At the CCSD(T)//ωB97X-D3(BJ) level, the gas-phase dissociative ionization e⁻ + SbMe2(tBu) → SbMe2⁺ + tBu + 2 e⁻ (remark: not checked against measurements) shows a thermodynamic threshold energy at 0 K of 9.71 eV.
At the RPBE level, a lone P ad-atom on Zn(0001) (remark: not checked against measurements) shows an adatom adsorption energy, E_ads = E(slab+atom) − E(slab) − E(atom) of -3.031 eV.